Computed values

r2SCAN run on amorphous InGaZnO4, In atom (neighbours O at 2.11, 2.14, 2.15, 2.15, 2.18 and 2.34 Å; nearest metal Ga at 3.07 Å; 4.5 Å from the defect) at interstitial H (charge 0; as H on metal; nearest metals Zn at 1.7 Å, In at 2.1 Å, In at 2.7 Å, In at 3.1 Å and Ga at 3.3 Å) (remark: a learned potential made the glass; the structure isn't a minimum in HSE06; this method's Ga and In couplings were 30 to 70% too small in two measured radicals; the isotropic part lacks core polarization; this form is never the stable one in HSE06) finished: A_iso(¹¹⁵In) = -48.8 MHz, principal value of A(¹¹⁵In) with the smallest magnitude = -38.8 MHz, principal ¹¹⁵In hyperfine coupling constant of intermediate magnitude = -53.7 MHz, ¹¹⁵In hyperfine coupling tensor principal component (largest in magnitude) = -53.9 MHz
HSE06 on r2SCAN geometries run on non-crystalline In-Ga oxide of metal composition In:Ga = 1:5, In atom (neighbours O at 2.07, 2.10, 2.14 and 2.18 Å; nearest metal Ga at 2.90 Å; 3.94 Å from the defect) with the most spin in its sphere at an O vacancy holding one H (charge 0; as H on metal; the missing O was bonded to 1 In and 2 Ga; nearest metals Ga at 1.8 Å, In at 2.1 Å, Ga at 2.7 Å, Ga at 3.5 Å and Ga at 3.6 Å) (remark: not checked against measurements; a learned potential made the glass; it may ionize in a larger cell; this method's Ga and In couplings were 30 to 70% too small in two measured radicals; the isotropic part lacks core polarization; this form is never the stable one in HSE06) finished: A_iso(¹¹⁵In) = 5728 MHz, principal value of A(¹¹⁵In) with the smallest magnitude = 5668 MHz, principal ¹¹⁵In hyperfine coupling constant of intermediate magnitude = 5676 MHz, ¹¹⁵In hyperfine coupling tensor principal component (largest in magnitude) = 5839 MHz
HSE06 on r2SCAN geometries run on a-InGaZnO (In:Ga:Zn = 1:2:1), In atom (neighbours O at 2.07, 2.10, 2.19, 2.20 and 2.28 Å; nearest metal Ga at 2.96 Å; 4.21 Å from the defect) at an O vacancy (charge +1; the missing O was bonded to 2 Ga and 1 Zn; nearest metals Ga at 1.9 Å, Zn at 1.9 Å, Ga at 1.9 Å, Ga at 3.1 Å and Ga at 3.3 Å) (remark: not checked against measurements; a learned potential made the glass; the structure isn't a minimum in HSE06; this method's Ga and In couplings were 30 to 70% too small in two measured radicals; the isotropic part lacks core polarization; this form is never the stable one in HSE06) finished: A_iso(¹¹⁵In) = 20.6 MHz, principal value of A(¹¹⁵In) with the smallest magnitude = 20.2 MHz, principal ¹¹⁵In hyperfine coupling constant of intermediate magnitude = 20.4 MHz, ¹¹⁵In hyperfine coupling tensor principal component (largest in magnitude) = 21.2 MHz
LAK on r2SCAN geometries run on a-InGaZnO (In:Ga:Zn = 4:2:3), In atom (neighbours O at 2.05, 2.15, 2.15, 2.18 and 2.25 Å; nearest metal Zn at 3.00 Å; 5.08 Å from the defect) at an O vacancy (charge +1; the missing O was bonded to 1 In, 1 Ga and 2 Zn; nearest metals Ga at 1.9 Å, Zn at 2.2 Å, Zn at 2.2 Å, In at 2.9 Å and Ga at 3.2 Å) (remark: not checked against measurements; a learned potential made the glass; the isotropic part lacks core polarization; this form is never the stable one in HSE06) finished: A_iso(¹¹⁵In) = 48.5 MHz, principal value of A(¹¹⁵In) with the smallest magnitude = 47.1 MHz, principal ¹¹⁵In hyperfine coupling constant of intermediate magnitude = 47.3 MHz, ¹¹⁵In hyperfine coupling tensor principal component (largest in magnitude) = 51.1 MHz
LAK on r2SCAN geometries run on amorphous In-Ga-Zn oxide (In:Ga:Zn = 10:1:1), In atom (neighbours O at 2.12, 2.13, 2.15, 2.19 and 2.37 Å; nearest metal In at 3.38 Å; 2.23 Å from the defect) at an O vacancy (charge +1; the missing O was bonded to 3 In; nearest metals In at 1.7 Å, In at 2.2 Å, In at 2.3 Å, In at 3.2 Å and In at 3.6 Å) (remark: not checked against measurements; a learned potential made the glass; the isotropic part lacks core polarization; this form is never the stable one in HSE06) finished: A_iso(¹¹⁵In) = 139 MHz, principal value of A(¹¹⁵In) with the smallest magnitude = 121 MHz, principal ¹¹⁵In hyperfine coupling constant of intermediate magnitude = 122 MHz, ¹¹⁵In hyperfine coupling tensor principal component (largest in magnitude) = 173 MHz
r2SCAN run on a-InGaZnO (In:Ga:Zn = 1:3:6), In atom (neighbours O at 2.06, 2.08, 2.08, 2.18 and 2.22 Å; nearest metal Zn at 2.94 Å; 6.5 Å from the defect) at an O vacancy holding one H (charge 0; as H on metal; the missing O was bonded to 1 In and 2 Zn; nearest metals Zn at 1.8 Å, In at 2.2 Å, Zn at 2.5 Å, Zn at 2.8 Å and Zn at 3.0 Å) (remark: not checked against measurements; a learned potential made the glass; it may ionize in a larger cell; this method's Ga and In couplings were 30 to 70% too small in two measured radicals; the isotropic part lacks core polarization; this form is never the stable one in HSE06) finished: A_iso(¹¹⁵In) = 118 MHz, principal value of A(¹¹⁵In) with the smallest magnitude = 118 MHz, principal ¹¹⁵In hyperfine coupling constant of intermediate magnitude = 118 MHz, ¹¹⁵In hyperfine coupling tensor principal component (largest in magnitude) = 120 MHz
HSE06 on r2SCAN geometries run on a-InGaZnO (In:Ga:Zn = 2:1:1), In atom (neighbours O at 2.06, 2.08, 2.15 and 2.15 Å; nearest metal Ga at 2.97 Å; 2.15 Å from the defect) at an O vacancy (charge +1; the missing O was bonded to 1 In, 2 Ga and 1 Zn; nearest metals Ga at 1.8 Å, Ga at 1.9 Å, In at 2.2 Å, Zn at 2.2 Å and In at 3.7 Å) (remark: not checked against measurements; a learned potential made the glass; this method's Ga and In couplings were 30 to 70% too small in two measured radicals; the isotropic part lacks core polarization; this form is never the stable one in HSE06) finished: A_iso(¹¹⁵In) = 738 MHz, principal value of A(¹¹⁵In) with the smallest magnitude = 710 MHz, principal ¹¹⁵In hyperfine coupling constant of intermediate magnitude = 711 MHz, ¹¹⁵In hyperfine coupling tensor principal component (largest in magnitude) = 792 MHz
LAK on r2SCAN geometries run on amorphous In-Ga-Zn oxide (In:Ga:Zn = 3:2:1), In atom (neighbours O at 2.08, 2.13, 2.21, 2.21 and 2.27 Å; nearest metal Zn at 3.30 Å; 5.21 Å from the defect) at an O vacancy holding two H (charge +1; as H2; the missing O was bonded to 2 In, 1 Ga and 1 Zn; nearest metals Ga at 2.0 Å, Zn at 2.6 Å, In at 2.8 Å, In at 3.1 Å and In at 3.6 Å) (remark: not checked against measurements; a learned potential made the glass; it may ionize in a larger cell; the isotropic part lacks core polarization; this form is never the stable one in HSE06) finished: A_iso(¹¹⁵In) = 383 MHz, principal value of A(¹¹⁵In) with the smallest magnitude = 376 MHz, principal ¹¹⁵In hyperfine coupling constant of intermediate magnitude = 377 MHz, ¹¹⁵In hyperfine coupling tensor principal component (largest in magnitude) = 396 MHz
r2SCAN run on non-crystalline In-Ga oxide of metal composition In:Ga = 1:1, In atom (neighbours O at 2.08, 2.08, 2.10, 2.10 and 2.19 Å; nearest metal Ga at 2.93 Å; 4.74 Å from the defect) at an O vacancy (charge +1; the missing O was bonded to 1 In and 2 Ga; nearest metals Ga at 1.7 Å, In at 1.9 Å, Ga at 2.6 Å, Ga at 3.3 Å and In at 3.4 Å) (remark: not checked against measurements; a learned potential made the glass; this method's Ga and In couplings were 30 to 70% too small in two measured radicals; the isotropic part lacks core polarization; this form is never the stable one in HSE06) finished: A_iso(¹¹⁵In) = 46.0 MHz, principal value of A(¹¹⁵In) with the smallest magnitude = 43.2 MHz, principal ¹¹⁵In hyperfine coupling constant of intermediate magnitude = 43.5 MHz, ¹¹⁵In hyperfine coupling tensor principal component (largest in magnitude) = 51.2 MHz
HSE06 on r2SCAN geometries run on a-InGaZnO (In:Ga:Zn = 2:3:1), In atom (neighbours O at 2.07, 2.09, 2.10, 2.14 and 2.39 Å; nearest metal Ga at 3.28 Å; 5.76 Å from the defect) at an O vacancy (charge +1; the missing O was bonded to 2 Ga and 1 Zn; nearest metals Ga at 1.8 Å, Zn at 2.1 Å, Ga at 2.2 Å, Zn at 2.8 Å and Ga at 3.2 Å) (remark: not checked against measurements; a learned potential made the glass; it may ionize in a larger cell; this method's Ga and In couplings were 30 to 70% too small in two measured radicals; the isotropic part lacks core polarization; this form is never the stable one in HSE06) finished: A_iso(¹¹⁵In) = 65.7 MHz, principal value of A(¹¹⁵In) with the smallest magnitude = 64.5 MHz, principal ¹¹⁵In hyperfine coupling constant of intermediate magnitude = 64.8 MHz, ¹¹⁵In hyperfine coupling tensor principal component (largest in magnitude) = 67.8 MHz
LAK on r2SCAN geometries run on non-crystalline In-Zn oxide of metal composition In:Zn = 1:3, In atom (neighbours O at 2.08, 2.08, 2.09 and 2.09 Å; nearest metal Zn at 3.08 Å; 4.33 Å from the defect) at an O vacancy (charge +1; the missing O was bonded to 1 In and 3 Zn; nearest metals In at 1.9 Å, Zn at 2.0 Å, Zn at 2.1 Å, Zn at 2.3 Å and Zn at 3.4 Å) (remark: not checked against measurements; a learned potential made the glass; it may ionize in a larger cell; the isotropic part lacks core polarization; this form is never the stable one in HSE06) finished: A_iso(¹¹⁵In) = 102 MHz, principal value of A(¹¹⁵In) with the smallest magnitude = 100 MHz, principal ¹¹⁵In hyperfine coupling constant of intermediate magnitude = 101 MHz, ¹¹⁵In hyperfine coupling tensor principal component (largest in magnitude) = 104 MHz
HSE06 on r2SCAN geometries run on amorphous In-Ga-Zn oxide (In:Ga:Zn = 3:1:2), In atom (neighbours O at 2.13, 2.17, 2.20, 2.20, 2.26 and 2.27 Å; nearest metal Zn at 3.18 Å; 4.9 Å from the defect) at an O vacancy holding one H (charge 0; as H on metal; the missing O was bonded to 3 In; nearest metals In at 2.0 Å, In at 2.2 Å, In at 2.4 Å, Zn at 3.4 Å and Zn at 3.5 Å) (remark: not checked against measurements; a learned potential made the glass; it may ionize in a larger cell; this method's Ga and In couplings were 30 to 70% too small in two measured radicals; the isotropic part lacks core polarization; this form is never the stable one in HSE06) finished: A_iso(¹¹⁵In) = 72.2 MHz, principal value of A(¹¹⁵In) with the smallest magnitude = 71.1 MHz, principal ¹¹⁵In hyperfine coupling constant of intermediate magnitude = 71.3 MHz, ¹¹⁵In hyperfine coupling tensor principal component (largest in magnitude) = 74.1 MHz